Simulation summary

tetragonal In3NbTi4 (space group I4/mmm, no. 139) was studied in r2SCAN+rVV10, where its B_0 equals 121 GPa.

Hf2CP (space group P63/mmc) was studied in r2SCAN, where its B_0 equals 192 GPa.

Ca2TiO4 (space group Pbam) was studied in r2SCAN, where its B_0 equals 143 GPa.

Within r2SCAN, rhombohedral Cd8Ho3 (space group R-3m, no. 166) is found to have a B_0 of 63 GPa.

NaMn3Br8 (space group C2/m) was studied in r2SCAN+U+rVV10, where its B_0 equals 20 GPa.

Li7Mg2 (space group P-31m) was studied in r2SCAN, where its B_0 equals 18 GPa.

Within r2SCAN+U, triclinic Mn3NiNd4O12 (space group P-1, no. 2) is found to have a B_0 of 169 GPa.

Within r2SCAN+D4, rhombohedral Bi2Sb2Se3 (space group R-3m, no. 166) is found to have a B_0 of 33 GPa.

Within r2SCAN, orthorhombic Au2PdY (space group Pmmn, no. 59) is found to have a B_0 of 126 GPa.

Within r2SCAN+rVV10, monoclinic Hf3C2O (space group C2/m, no. 12) is found to have a B_0 of 236 GPa.

tetragonal Gd4SiS3 (space group I4/mmm, no. 139) was studied in r2SCAN, where its B_0 equals 84 GPa.

tetragonal SnZnK2Te4 (space group I-42m, no. 121) was studied in r2SCAN, where its B_0 equals 20 GPa.